Compound & Space group & Case & Method & Trap level E$_t$ − E$_v$ (+/0) [eV] & Donor ionization energy (+/0) [eV] \\
\hline
MgHgSn2As4 & I-4 & Sb on Sn's site, site 2d at 0 0.5 0.75 & r2SCAN+rVV10 with HSE06 band edges & 0.45 & 0.00 \\